BiSb3SeTe5 (Cm), neutral point defect Te_i, supercell size: 30 atoms | HSEsol | calculated largest gap near E_F 0.391 eV
AlGa5P6 (P3m1), neutral point defect V_P (site 5 of 6), supercell size: 48 atoms | GGA-PBEsol (remark: doubtful: the moment doesn't fit the electron count, so bands are partly filled on this k-mesh) | calculated largest gap near E_F 0.243 eV | calculated HOMO-LUMO gap 0.000 eV